formula  space group  system  theory  remark  result
Sc6CuTe2  P-62m  S-on-Te substitution (STe), substitution level 1/6  DFT-HSE06  -  electronic density of states near the Fermi level (within about 0.4 eV) 0.704 states/eV per atom
V3Ir  Fm-3m  neutral vanadium vacancy (Vac(V)) (next to 8 V), periodic cell with 32 atoms  r2SCAN+SOC  -  electronic density of states near the Fermi level (within about 0.4 eV) 0.711 states/eV per atom
Au5Ag6Ga  Immm  -  DFT-PBEsol  -  electronic density of states near the Fermi level (within about 0.4 eV) 0.273 states/eV per atom
MgCuMn3O8  C2/m  vanadium-on-Mn substitution (site 1 of 2), substitution level 1/6  DFT-r2SCAN  doubtful  electronic density of states near the Fermi level (within about 0.4 eV) 0.349 states/eV per atom; spin polarisation in the vicinity of the Fermi level 38.91 %; cell spin magnetic moment 16.21 μ_B
α-Bi  -  Sb at a substitutional site (SbBi), substitution level 1/32  HISS  doubtful  electronic density of states near the Fermi level (within about 0.4 eV) 0.089 states/eV per atom
SrAg9Zn3  P-1  neutral Ag vacancy (VAg) (14-fold site), periodic cell with 26 atoms  DFT-r2SCAN  -  electronic density of states near the Fermi level (within about 0.4 eV) 0.318 states/eV per atom
MgIr2In  Fm-3m  -  DFT-r2SCAN  -  electronic density of states near the Fermi level (within about 0.4 eV) 0.320 states/eV per atom
HfCoSn  P-62c  -  DFT-r2SCAN  -  electronic density of states near the Fermi level (within about 0.4 eV) 0.397 states/eV per atom
HfNi4Al3  R-3m  Pb-on-Al substitution (PbAl) (8-fold site), substitution level 1/12  HSE12s  -  electronic density of states near the Fermi level (within about 0.4 eV) 0.373 states/eV per atom
Sc5Ru4Ga  P4/mmm  Zn-on-Ga substitution (ZnGa), substitution level 1/4  DFT-r2SCAN  -  electronic density of states near the Fermi level (within about 0.4 eV) 0.643 states/eV per atom
Hf4SeS  P-6m2  -  HSEsol  -  electronic density of states near the Fermi level (within about 0.4 eV) 0.367 states/eV per atom
Ca4GaP  P4/mmm  -  DFT-PBEsol  -  electronic density of states near the Fermi level (within about 0.4 eV) 0.508 states/eV per atom; shear modulus (VRH average) 19.59 GPa; Young's modulus (Voigt–Reuss–Hill average) 49.89 GPa; second-order elastic constant C11 58.37 GPa; second-order elastic constant C12 37.97 GPa; second-order elastic constant C13 14.46 GPa
Pt4Ag  C2/m  -  TM  -  electronic density of states near the Fermi level (within about 0.4 eV) 1.174 states/eV per atom
Y3Pd12Ag  P4/mmm  neutral antisite Ag on the Y sublattice (AgY) (site 2 of 2), periodic cell with 32 atoms  r2SCAN+rVV10  -  electronic density of states near the Fermi level (within about 0.4 eV) 0.681 states/eV per atom
La2Ni3AuAs4  P-4m2  neutral La vacancy, 30-atom cell  DFT-HSE06  -  electronic density of states near the Fermi level (within about 0.4 eV) 0.358 states/eV per atom
Ca5Mg  P4/mmm  neutral O interstitial defect (O(i)), periodic cell with 24 atoms  r2SCAN+D3(BJ)-ATM  -  electronic density of states near the Fermi level (within about 0.4 eV) 0.961 states/eV per atom
Ti4AuSiN2  P-6m2  Ge substituting for Si, 1 in 4  r2SCAN-L  -  electronic density of states near the Fermi level (within about 0.4 eV) 0.537 states/eV per atom
YNi4Zn8  C2/m  neutral C interstitial defect (C(i)), periodic cell with 26 atoms  DFT-PBEsol  -  electronic density of states near the Fermi level (within about 0.4 eV) 0.470 states/eV per atom
Fe5Al8  I-43m  Au substituting for Fe (12-fold site), 1 in 10  DFT-HSE06  -  electronic density of states near the Fermi level (within about 0.4 eV) 0.301 states/eV per atom; spin polarisation in the vicinity of the Fermi level -15.49 %; cell spin magnetic moment 19.17 μ_B; highest spin moment of any atom 2.821 μ_B
K8Na3Tl13  R-3m  -  r2SCAN+SOC  -  electronic density of states near the Fermi level (within about 0.4 eV) 0.330 states/eV per atom
MgZnGa6  P4/mmm  -  LDA+SOC  -  electronic density of states near the Fermi level (within about 0.4 eV) 0.374 states/eV per atom
FePt9Cu2  P4/mmm  -  DFT-PBEsol  not the ground state  electronic density of states near the Fermi level (within about 0.4 eV) 0.904 states/eV per atom; spin polarisation in the vicinity of the Fermi level -10.97 %; highest spin moment of any atom 3.196 μ_B
Ti2Pd3  C2/m  Ag-on-Ti substitution (AgTi), substitution level 1/12  HISS  -  electronic density of states near the Fermi level (within about 0.4 eV) 0.439 states/eV per atom
La4SbSe3  I4/mmm  Pb substituting for Sb, 1 in 5  DFT-r2SCAN  -  electronic density of states near the Fermi level (within about 0.4 eV) 0.544 states/eV per atom
Sc8Ru2Al  Cm  Y-on-Sc substitution (YSc) (5-fold site), substitution level 1/24  HISS  -  electronic density of states near the Fermi level (within about 0.4 eV) 0.497 states/eV per atom
rock-salt InP  Fm-3m  -  r2SCAN+rVV10  -  electronic density of states near the Fermi level (within about 0.4 eV) 0.468 states/eV per atom
Zr6IrSb2  P31m  neutral Sb vacancy, 27-atom cell  DFT (LDA)  -  electronic density of states near the Fermi level (within about 0.4 eV) 0.995 states/eV per atom
Ni6AgIn4Bi  Imm2  Au substituting for Ni (site 1 of 2), 1 in 18  r2SCAN+SOC  -  electronic density of states near the Fermi level (within about 0.4 eV) 0.497 states/eV per atom
Zr2VCN2  P3m1  neutral N vacancy (Vac(N)) (next to 6 Zr), periodic cell with 24 atoms  rSCAN  doubtful: the cells may be in different spin or electronic states, so their differences needn't come from the stated change  electronic density of states near the Fermi level (within about 0.4 eV) 0.372 states/eV per atom
MoPd5  Cmmm  -  BLYP  -  electronic density of states near the Fermi level (within about 0.4 eV) 0.946 states/eV per atom
MgLaRu  P31m  Au substituting for Ru (next to 3 La and 6 Mg), 1 in 9  MS-B86bl  -  electronic density of states near the Fermi level (within about 0.4 eV) 0.552 states/eV per atom
Ti5Sn3  P63/mcm  Mn substituting for Ti (15-fold site), 1 in 20  DFT-r2SCAN  -  electronic density of states near the Fermi level (within about 0.4 eV) 0.795 states/eV per atom; spin polarisation in the vicinity of the Fermi level 2.60 %; cell spin magnetic moment 4.147 μ_B; highest spin moment of any atom 4.094 μ_B